Computed values

[hybrid DFT (HSE06)] GeAsSe (space group Cmc21, No. 36): computed band-gap energy = 1.60 eV
[time-dependent LDA] BaBeS2 (space group I-42d, No. 122): position of the main maximum of −Im(1/ε) in TD-DFT = 23.5 eV